Calculated properties

[RPBE] C54 TiSi2(001) / CsCl-type IrAl(110) junction, order: bottom to top, matched surface cells: 5:8, maximum strain: 1.2%, rotation of close-packed rows from the preceding crystal's: 23°, axis convention: a < b < c (remark: the same calculation in r2SCAN missed its lab check; an idealized interface): work of adhesion W_ad of the TiSi2 (lower)/IrAl (upper) interface = 2.42 J m-2
[RPBE] interface between NaCl-type ZrN(001) and fcc Ir(111), bottom layer named first, 3:5 surface-cell coincidence, residual strain ≤ 1.3%, close-packed rows at 14° to those of the preceding crystal (remark: the same calculation in r2SCAN missed its lab check; an idealized interface): work of adhesion (WoA) at the bottom ZrN/top Ir interface = 2.25 J m-2
[PBEsol] bcc Mo(110) / Lu-terminated CrB-type LuSi(010) junction, bottom layer named first, 9:4 surface-cell coincidence, residual strain ≤ 1.5%, close-packed rows at 19° to those of the preceding crystal (remark: the same calculation in r2SCAN missed its lab check; an idealized interface): work of adhesion between the lower Mo and the upper LuSi = 2.77 J m-2
[PBEsol] 4 atomic planes of hcp Re(0001) sandwiched between two fcc Ir(111) electrodes, lowest layer first, largest strain 1%, close-packed atomic rows parallel, two aligned leads (remark: the same calculation in r2SCAN missed its lab check; an idealized interface): work of adhesion W_ad at the Re/upper Ir interface = 6.46 J m-2
[RPBE] all-(111) fcc Cu/rock-salt TiN/fcc Cu junction with 3 atomic planes of N-terminated TiN, layers named in order from the bottom, domain matching 13:9:13 in surface cells, strain within 1%, close-packed rows offset in azimuth by 14° then 14° relative to the preceding layer, two leads crystallographically aligned (remark: the same calculation in r2SCAN missed its lab check; an idealized interface): thermodynamic work of adhesion, upper copper on TiN = 2.35 J m-2
[RPBE] Ta-terminated rock-salt TaN(111) / hcp Ru(0001) junction, bottom layer named first, 3:4 surface-cell coincidence, residual strain ≤ 0.2%, close-packed rows at 30° to those of the preceding crystal (remark: the same calculation in r2SCAN missed its lab check; an idealized interface): work of adhesion (WoA) at the bottom TaN/top Ru interface = 5.04 J m-2
[RPBE] bcc Mo(110) / 6 atomic planes of Ta-terminated anti-CdI2-type Ta2N(0001) / bcc Mo(110) junction, listed bottom to top, 9:8:9 surface-cell match, strain ≤ 2.5%, close-packed rows parallel (remark: the same calculation in r2SCAN missed its lab check; an idealized interface): thermodynamic work of adhesion, upper molybdenum on Ta2N = 4.99 J m-2
[RPBE] the coincidence interface of C54 TiSi2(001) with bcc Ta(110), matched at 6:15 surface cells, rotated by 10.7°, Ta strained by 1.6% and 0.2%, with a the shortest axis and c the longest (remark: the same calculation in r2SCAN missed its lab check; an idealized interface): work of adhesion of the interface = 3.39 J m-2, W_sep, each face keeping its interfacial atoms = 3.40 J m-2
[r2SCAN] Si-terminated fluorite CoSi2(111) / B20 CoSi(001) junction, bottom layer named first, 5:3 surface-cell coincidence, residual strain ≤ 2.5%, close-packed rows at 7° to those of the preceding crystal (remark: this method missed its lab check; an idealized interface): work of adhesion W_ad of the CoSi2 (lower)/CoSi (upper) interface = 2.51 J m-2
[RPBE] coincidence interface of Al3Sc(111) with N-terminated WC-type TaN(0001), near-coincidence 1:4 cell, rotated through 0°, TaN layer under -1.6% and -1.6% in-plane strain (remark: the same calculation in r2SCAN missed its lab check; an idealized interface; the parted face is only metastable): work of adhesion of the interface = 4.21 J m-2
[RPBE] hcp Ru(0001) / C54 TiSi2(001) junction, listed from the bottom up, matched at 3:1 surface cells, strained by up to 1%, close-packed rows parallel, with a the shortest axis and c the longest (remark: the same calculation in r2SCAN missed its lab check; an idealized interface): work of adhesion between the lower Ru and the upper TiSi2 = 4.26 J m-2
[RPBE] fcc Rh(111) / 4 atomic planes of CsCl-type RuAl(110) / fcc Rh(111) junction, bottom → top, 10:5:10 in-plane cells, strain ε_max = 3.2%, 0° between close-packed rows, aligned leads (remark: the same calculation in r2SCAN missed its lab check; an idealized interface): thermodynamic work of adhesion, upper rhodium on RuAl = 3.71 J m-2